DFT results

NiCuSn6 (R-3, no. 148), (11-20) face, slab thickness = 9.3 Å / HSE06 / work function 4.33 eV
hexagonal YInO3 (P63cm, no. 185), substitutional vanadium on the In site, 1 in every 6 substituted / r²SCAN / calculated HOMO-LUMO energy gap ΔEHL 0.376 eV
TaMoSe4 (Pm, no. 6), freestanding sheet, 1 monolayer / HSE12s / calculated band gap Eg 0.00 eV
CaMnSb2 (P4/nmm) / TM (remark: not the ground state) / calculated band gap Eg 0.00 eV
Sr2RuGa6 (P-3, no. 147), substitutional Hg on the Ga site, 1 in every 18 substituted / HSEsol / electronic density of states near the Fermi level (within about 0.4 eV) 0.325 states/eV per atom
trirutile ZnTa2O6, substitutional Te on the Ta site, 1 in every 8 substituted / r²SCAN / lattice constant a 4.743 Å / cell length c 9.269 Å / mean distance between the dopant and its 6 nearest neighbours 2.034 Å / per-atom volume change ΔV/V0 0.511 %
In5Ga3Se8 (Pm, no. 6) / r2SCAN+D3(BJ) / calculated largest eigenvalue gap in the neighborhood of the Fermi level 0.855 eV / calculated HOMO-LUMO energy gap ΔEHL 0.855 eV
ScO2 (C2/m, no. 12), substitutional P on the O site (next to 4 Sc), 1 in every 16 substituted / TASK / calculated HOMO-LUMO energy gap ΔEHL 1.172 eV